Crystal  Space group  System  Theory  Remark  Result  experimental value
VMo3S8  P-6m2  -  r2SCAN  the magnetic order is undecided  magnetization M 0.08 μB per atom  -
PtIr2O6  P2/m  -  r2SCAN  the magnetic order is undecided  maximum atomic magnetic moment μ_max 0.25 μ_B; μ_0M 0.00 T; spin polarization ratio at the Fermi energy (absolute value) 0.00 %; energy change from FM to the most stable non-FM ordering -3 meV per magnetic atom  -
NaMg4  Pbcm  -  r2SCAN  -  formation energy 0.02 eV atom⁻¹  -
ZrNbMn2B8  P2/m  -  r2SCAN  -  bulk modulus B_0 237 GPa  -
ThPH  P63/mmc  -  LDA  -  formation energy -1.26 eV atom⁻¹  -
CaVN2  R-3m  double counting: fixed, bands: r2scan, kelvin: 600  r2SCAN+DMFT at 600 K with a fixed double counting, paramagnetic  -  charge gap of the paramagnetic DMFT solution 0.0 eV; largest long-time local moment (z component, paramagnetic DMFT) 0.47 μ_B; largest single-axis instantaneous local moment from dynamical mean-field theory 1.68 μ_B  -
Au2CmBr5  I4/m  -  r2SCAN+rVV10  -  maximum atomic magnetic moment μ_max 6.74 μ_B; μ_0M 0.00 T; energy change from FM to the most stable non-FM ordering -1 meV per magnetic atom  -
In2CrO3  C2/m  -  r2SCAN+U  -  maximum atomic magnetic moment μ_max 2.94 μ_B; μ_0M 0.00 T; energy change from FM to the most stable non-FM ordering -37 meV per magnetic atom  -
Fe3CoAl4  R3  no spin  r2SCAN  -  volume per atom 11.9 A^3/atom  -
Co2B (dicobalt boride)  P6_222  double counting: fixed, kelvin: 600  r2SCAN+DMFT at 600 K with a fixed double counting, paramagnetic  -  charge gap of the paramagnetic DMFT solution 0.0 eV  Co2B (I4/mcm): band gap = 0 eV (a metal, no gap)
Sr5CoP4  C2/m  -  r2SCAN  -  magnetization M 0.00 μB per atom  -
MoMn4OsZn2C(112)  Pmmm  -  r2SCAN  -  specific surface energy 2.04 J/m^2  -
Rb2MnCl4 (rubidium tetrachloromanganate(II))  I4/mmm  -  r2SCAN+U+rVV10  -  formation energy -2.03 eV atom⁻¹  -
VPt2Sb3  R-3  -  r2SCAN+rVV10  the magnetic order is undecided  magnetization M 0.53 μB per atom  -
HTB-iron(III) fluoride  Cmcm  -  r2SCAN  -  magnetization M 0.00 μB per atom  -
Hg2AuGaTe4  I-42m  -  r2SCAN+rVV10  -  bulk modulus B_0 49 GPa  -
Li3ScNi2  P3  -  r2SCAN  -  volume per atom 15.5 A^3/atom  -
Ba3Sm2O6  R-3c  -  r2SCANh  4f levels left out  computed energy gap 4.58 eV  -
LiPaUO6  C2/m  -  r2SCAN  -  magnetization M 0.00 μB per atom  -
NdPd3H4  P-42_1m  -  HSE06+D3  4f moments left out  magnetization M 0.00 μB per atom  -
Zr(CN2)2  Pbcn  -  r2SCAN+rVV10  -  magnetization M 0.00 μB per atom  -
YTi3N5  P-1  -  r2SCAN  -  formation energy -1.63 eV atom⁻¹  -
TaW2N5  Pc  -  r2SCAN  -  volume per atom 12.1 A^3/atom  -
TiFeCoGe  F-43m  -  r2SCAN  -  volume per atom 12.2 A^3/atom  -
Ti5Co2AuC5  Pmma  -  PBEsol  the magnetic order is undecided  maximum atomic magnetic moment μ_max 1.22 μ_B; μ_0M 0.23 T; spin polarization ratio at the Fermi energy (absolute value) 42 %; energy change from FM to the most stable non-FM ordering 3 meV per magnetic atom  -
AgBi2GaO5  P2_1  -  r2SCAN+rVV10  -  volume per atom 15.2 A^3/atom  -
LiSnPS  Pca21  -  r2SCAN  -  D_calc 3.36 g cm⁻³; ΔE vs. competing phases 33 meV per atom; E_coh per atom 3.46 eV atom⁻¹  -
MoTcBr7  P-1  -  r2SCAN+rVV10  -  volume per atom 28.7 A^3/atom  -
Ba2GaO3  P-1  -  r2SCAN  -  D_calc 5.74 g cm⁻³; ΔE vs. competing phases 14 meV per atom; E_coh per atom 5.11 eV atom⁻¹  -
AgInS2 (silver indium sulfide)  R-3m  -  r2SCAN, quasi-harmonic to first order  -  α_V/3 at room temperature (r2SCAN) 20.9 10⁻⁶/K; mode-averaged Grüneisen parameter at room temperature calculated with the r²SCAN functional 2.37; r2SCAN thermal pressure coefficient at room temperature 4.64 MPa/K  -
Zr5Co3C  P4/mmm  -  r2SCAN  -  formation energy -0.40 eV atom⁻¹  -
SrAu5Al2As  I4mm  -  r2SCAN  -  volume per atom 19.6 A^3/atom  -